Simulation summary

Ba2Zn2Ga3 (space group #12); r²SCAN; real part ε1 of the complex permittivity for 633 nm light 0.40; ε″(633 nm) 15
Ca2NiZn4Ga3 (space group P-4m2); r²SCAN; real part ε1 of the complex permittivity for 633 nm light -6.8; ε″(633 nm) 15
La5Ni6Al11 (space group #65); r²SCAN; real part ε1 of the complex permittivity for 633 nm light -1.9; ε″(633 nm) 24
Pd3Au12In (space group P4/mmm); r²SCAN; real part ε1 of the complex permittivity for 633 nm light -10; ε″(633 nm) 11
Y6IrSi2 (space group #189); r²SCAN; real part ε1 of the complex permittivity for 633 nm light 1.6; ε″(633 nm) 11
ScPt8 (space group #139); r²SCAN; real part ε1 of the complex permittivity for 633 nm light -12; ε″(633 nm) 22
Y5RuRh4 (space group P4/mmm); r²SCAN; real part ε1 of the complex permittivity for 633 nm light -4.3; ε″(633 nm) 9.8
MgTa5C6 (space group C2/m); r²SCAN; real part ε1 of the complex permittivity for 633 nm light 0.88; ε″(633 nm) 10
LiCu6Al6 (space group Immm); r²SCAN; real part ε1 of the complex permittivity for 633 nm light -12; ε″(633 nm) 20
Ba2Ca3Al3Ge4 (space group #189); r²SCAN; real part ε1 of the complex permittivity for 633 nm light 10; ε″(633 nm) 9.9
ThOsSi3 (space group #107); r²SCAN; real part ε1 of the complex permittivity for 633 nm light 9.7; ε″(633 nm) 27
WNiP2 (space group #194); r²SCAN; real part ε1 of the complex permittivity for 633 nm light 11; ε″(633 nm) 17
YNbGe (space group #129); r²SCAN; real part ε1 of the complex permittivity for 633 nm light 7.4; ε″(633 nm) 19
Ca3Ni4Ga2 (space group #12); r²SCAN; real part ε1 of the complex permittivity for 633 nm light -4.0; ε″(633 nm) 13
Pu3F8 (space group #221); r2SCAN+U; real part ε1 of the complex permittivity for 633 nm light 2.7; ε″(633 nm) 0.32
Mg2Ga (space group #189); r²SCAN; real part ε1 of the complex permittivity for 633 nm light -19; ε″(633 nm) 46
LiNi2Si (space group #225); r²SCAN; real part ε1 of the complex permittivity for 633 nm light -4.0; ε″(633 nm) 9.8
Hf2PtAu6 (space group #12); r²SCAN; real part ε1 of the complex permittivity for 633 nm light 4.0; ε″(633 nm) 22
LiPdGa (space group P-3m1); r²SCAN; real part ε1 of the complex permittivity for 633 nm light -13; ε″(633 nm) 10
Zr2VAg (space group #123); r²SCAN; real part ε1 of the complex permittivity for 633 nm light -0.71; ε″(633 nm) 21
Pt3Bi2Sb (space group #63); r²SCAN; real part ε1 of the complex permittivity for 633 nm light -17; ε″(633 nm) 18
ZrNbGeC (space group P-3m1); r²SCAN; real part ε1 of the complex permittivity for 633 nm light 6.5; ε″(633 nm) 19
Ca3Ni4Ga7 (space group #12); r²SCAN; real part ε1 of the complex permittivity for 633 nm light -8.1; ε″(633 nm) 20
IrO3 (iridium trioxide) (space group #182); r²SCAN; real part ε1 of the complex permittivity for 633 nm light -4.9; ε″(633 nm) 12
Sc8Ni2Rh (space group #12); r²SCAN; real part ε1 of the complex permittivity for 633 nm light 2.0; ε″(633 nm) 16
Zr3CNS (space group P-3m1); r²SCAN; real part ε1 of the complex permittivity for 633 nm light -8.9; ε″(633 nm) 16
CaPt4Ga6 (space group #187); r²SCAN; real part ε1 of the complex permittivity for 633 nm light -13; ε″(633 nm) 16
Sr3Ag8In3 (space group #71); r²SCAN; real part ε1 of the complex permittivity for 633 nm light -15; ε″(633 nm) 13
HfV4Mo (space group #216); r²SCAN; real part ε1 of the complex permittivity for 633 nm light 2.6; ε″(633 nm) 44
AuSiTe (space group #62); r2SCAN+rVV10; real part ε1 of the complex permittivity for 633 nm light 4.1; ε″(633 nm) 11
Ti8C3As2N3 (space group #164); r²SCAN; real part ε1 of the complex permittivity for 633 nm light -5.4; ε″(633 nm) 18
RhSn (space group P6/mmm); r²SCAN; real part ε1 of the complex permittivity for 633 nm light -1.4; ε″(633 nm) 21